SrAs2O6(11-22) surface (P-31m) by r2SCAN+rVV10 => semilocal ionisation energy 7.42 eV, semilocal electron affinity 2.99 eV
Zn3Al2S6(20-1) surface (C2) by r²SCAN => semilocal ionisation energy 6.07 eV, semilocal electron affinity 2.85 eV
Mg2AsN3(100) surface (Cmc21) by r²SCAN => semilocal ionisation energy 4.56 eV, semilocal electron affinity 1.30 eV